Formula  Case  Functional  Remark  Result
NHN_ads on molybdenum (321)  -  RPBE//rev-vdW-DF2  the same calculation in rev-vdW-DF2 missed its lab check  E<sub>form</sub> using NH<sub>3</sub> gas and H<sub>2</sub> gas as references 0.89 eV
adsorbed SiICH<sub>3</sub> on silicon-terminated MoSi<sub>2</sub>(10-11) (hexagonal polymorph)  -  optB88-vdW//rev-vdW-DF2  the same calculation in rev-vdW-DF2 missed its lab check  formation energy (gas-phase reference states: CH<sub>4</sub>, SiH<sub>4</sub>, HI, H<sub>2</sub>) -1.68 eV
O interstitial in amorphous In-Zn-O (In:Zn = 1:1)  site that forms a peroxide in charge state 0, with one O bonded to Zn at 2.12 Å and In at 2.19 Å and the other to In at 2.25, 2.34 and 2.55 Å, E<sub>F</sub> at the CBM, relative to ½O<sub>2</sub>  r²SCAN  a learned potential made the glass; not checked against measurements, and a related check on crystals missed; one site in one model; includes a lasting rearrangement of the glass  defect formation energy E^f[X^q] for q = -2 0.07 eV
Ir(cyclo[C(CH<sub>2</sub>)CHCHCHCH]) adsorbed on Ir(211)  -  RPBE//rev-vdW-DF2  the same calculation in rev-vdW-DF2 missed its lab check  energy of formation from Ir(s), CH<sub>4</sub>(g) and H<sub>2</sub>(g) 5.99 eV
interstitial oxygen in amorphous indium gallium zinc oxide (In:Ga:Zn = 3:2:1)  site-averaged, Fermi level at the conduction band minimum (n-type limit), ½O<sub>2</sub> reference  HSE06 (relaxed in HSE06)  a learned potential made the glass; not checked against measurements, and a related check on crystals missed  defect formation energy E^f[X^q] for q = 0 0.90 eV; defect formation energy E^f[X^q] for q = -1 0.46 eV; defect formation energy E^f[X^q] for q = -2 -0.79 eV
Ti(CH<sub>3</sub>CH(CH<sub>3</sub>)O) adsorbed on Al-terminated Al<sub>3</sub>Ti(110)  -  rev-vdW-DF2  this method missed its lab check  formation energy w.r.t. Ti(s) + CH<sub>4</sub>(g) + H<sub>2</sub>O(g) + H<sub>2</sub>(g) 0.72 eV
CHNCH2CH2N adsorbed on Al/Ni-terminated NiAl(110)  -  rev-vdW-DF2  this method missed its lab check  E<sub>form</sub> (ref. CH<sub>4</sub>(g), NH<sub>3</sub>(g), H<sub>2</sub>(g)) 3.44 eV
adsorbed TiI on Si/Ti-terminated Ti<sub>5</sub>Si<sub>3</sub>(0001)  -  r²SCAN+rVV10//rev-vdW-DF2  the same calculation in rev-vdW-DF2 missed its lab check; run without spin, with rev-vdW-DF2's change with spin added; some starts fell apart, so it may be short-lived  energy of formation from Ti(s), HI(g) and H<sub>2</sub>(g) -2.68 eV
V_O near the a-Al<sub>2</sub>O<sub>3</sub>/a-SiO<sub>2</sub> interface  1.2 Å into a-Al<sub>2</sub>O<sub>3</sub> from interface 1, 3 Al neighbors, E<sub>F</sub> = E<sub>VBM</sub>(a-Al<sub>2</sub>O<sub>3</sub>), O<sub>2</sub> molecule reference  r²SCAN  one site in one model; not checked against measurements  E^f (q = +1) 4.22 eV; E^f (q = 0) 6.85 eV
CH<sub>3</sub>C(C)C(CH)(CH<sub>3</sub>)O_ads on ruthenium (0001)  -  r²SCAN+rVV10//rev-vdW-DF2  the same calculation in rev-vdW-DF2 missed its lab check  E<sub>form</sub> (ref. CH<sub>4</sub>(g), H<sub>2</sub>O(g), H<sub>2</sub>(g)) 5.37 eV
CH3CHCH adsorbed on Al-terminated γ-TiAl(110)  -  optB88-vdW//rev-vdW-DF2  the same calculation in rev-vdW-DF2 missed its lab check  E<sub>form</sub> using CH<sub>4</sub> gas and H<sub>2</sub> gas as references 2.41 eV
Ta(cyclo[CCHCHCHCH])(CO)4 adsorbed on Al-terminated Al3Ta(110)  -  RPBE//rev-vdW-DF2  the same calculation in rev-vdW-DF2 missed its lab check  formation energy w.r.t. Ta(s) + CH<sub>4</sub>(g) + H<sub>2</sub>O(g) + H<sub>2</sub>(g) 14.79 eV
adsorbed COH on Co/Si-terminated CoSi<sub>2</sub>(110)  -  rev-vdW-DF2  this method missed its lab check  E<sub>form</sub> (ref. CH<sub>4</sub>(g), H<sub>2</sub>O(g), H<sub>2</sub>(g)) 2.05 eV
O-site N in amorphous In-Ga mixed oxide ([In]:[Ga] = 2:1)  parent site O, CN = 3: Ga 1.83 Å, In 2.11 Å, In 2.19 Å, Fermi level: CBM, references: ½N<sub>2</sub>, ½O<sub>2</sub>  HISS  a learned potential made the glass; not checked against measurements, and a related check on crystals missed; a single hole may be bound too weakly; one site in one model  defect formation energy E^f[X^q] for q = 0 4.68 eV
Si adatom on Rh(211) precovered with 20.6 Si atoms per nm²  1.07 nm² of surface per periodic cell  rev-vdW-DF2  this method missed its lab check on clean surfaces; the surface itself rearranges; the layer rearranges into a lower form than its reference; an adsorbed state may be short-lived; the layer has a lower arrangement that the search missed  E<sub>form</sub> using SiH<sub>4</sub> gas and H<sub>2</sub> gas as references 0.03 eV; change in adsorbate binding energy from the clean surface (positive = weakened, negative = strengthened) 2.50 eV
MoO(NH) on β-Mo<sub>2</sub>N(001) with both Mo and N atoms in the terminating layer  -  optB88-vdW//rev-vdW-DF2  the same calculation in rev-vdW-DF2 missed its lab check  formation energy w.r.t. Mo(s) + NH<sub>3</sub>(g) + H<sub>2</sub>O(g) + H<sub>2</sub>(g) -1.60 eV
O interstitial in amorphous Ga-Zn-O (Ga:Zn = 2:1)  at a site where it rests at charge 0 as a peroxide ion, with O bonded to Ga at 1.86 Å, Ga at 1.92 Å, and O bonded to Ga at 2.04 Å, Zn at 2.11 Å, Fermi level at the conduction band minimum, against ½O2  HISS  a learned potential made the glass; not checked against measurements, and a related check on crystals missed; a single hole may be bound too weakly; one site in one model; a lower form of another sort isn't counted  defect formation energy E^f[X^q] for q = -1 -0.63 eV
SiH2F adsorbed on Si-terminated C54-TiSi2(111)  -  optB88-vdW//rev-vdW-DF2  the same calculation in rev-vdW-DF2 missed its lab check  E<sub>form</sub> (ref. HF(g), SiH<sub>4</sub>(g), H<sub>2</sub>(g)) -1.54 eV
H interstitial near the Si<sub>3</sub>N<sub>4</sub>–Si(001) interface  1.5 Å into the amorphous Si3N4 from interface 1, bonded to 1 N at charge +1, bonded to 1 Si at charge -1, Fermi level at the VBM of Si, against H2 molecules  r²SCAN  one site in one model; not checked against measurements  E^f (q = +1) -0.06 eV; E^f (q = -1) 1.35 eV
AlH2(N(CH3)3) adsorbed on Al/Co-terminated CoAl(110)  -  optB88-vdW//rev-vdW-DF2  the same calculation in rev-vdW-DF2 missed its lab check  formation energy w.r.t. Al(s) + CH<sub>4</sub>(g) + NH<sub>3</sub>(g) + H<sub>2</sub>(g) -0.25 eV
single N-for-O substitution in amorphous-phase InGaZnO<sub>4</sub>  site-averaged, E<sub>F</sub> at the CBM, relative to ½N<sub>2</sub> and ½O<sub>2</sub>  r²SCAN  a learned potential made the glass; not checked against measurements, and a related check on crystals missed; a single hole may be bound too weakly  defect formation energy E^f[X^q] for q = 0 4.62 eV
Ir(CH2CHCH2)(CO)2 adsorbed on Si-terminated IrSi(011) (axes b < a < c)  -  optB88-vdW//rev-vdW-DF2  the same calculation in rev-vdW-DF2 missed its lab check  formation energy w.r.t. Ir(s) + CH<sub>4</sub>(g) + H<sub>2</sub>O(g) + H<sub>2</sub>(g) 4.73 eV
interstitial O in amorphous In-Zn oxide (In:Zn = 5:1)  at a site where it rests at charge 0 as a peroxide ion, with O bonded to Zn at 1.95 Å, In at 2.36 Å, and O bonded to Zn at 2.12 Å, In at 2.15 Å, Fermi level at the conduction band minimum, against ½O2  HSE06  a learned potential made the glass; not checked against measurements, and a related check on crystals missed; one site in one model  defect formation energy E^f[X^q] for q = 0 0.46 eV; defect formation energy E^f[X^q] for q = -2 -0.14 eV
O-site N in amorphous Ga-Zn mixed oxide ([Ga]:[Zn] = 1:1)  at an O site with original bond lengths of 1.80 and 1.83 Å (Ga–O) and 1.95 Å (Zn–O), E<sub>F</sub> at the CBM, relative to ½N<sub>2</sub> and ½O<sub>2</sub>  HSE06  a learned potential made the glass; not checked against measurements, and a related check on crystals missed; a single hole may be bound too weakly; one site in one model  defect formation energy E^f[X^q] for q = 0 4.60 eV